First-principles data

Crystal  Symmetry  Method  Result
As2S5  Fdd2  r²SCAN+rVV10  average Bader charge of As 0.85 e; average Bader charge of S -0.34 e
ScZr2Ru3  P-3m1  r2SCAN meta-GGA  average Bader charge of Sc 1.53 e; average Bader charge of Zr 1.54 e; average Bader charge of Ru -1.54 e
K2MnTe2  Ibam  r²SCAN+rVV10  average Bader charge of K 0.79 e; average Bader charge of Mn 0.87 e; average Bader charge of Te -1.23 e
La12MgNi6  Im-3  r2SCAN meta-GGA  average Bader charge of La 0.81 e; average Bader charge of Mg -0.99 e; average Bader charge of Ni -1.36 e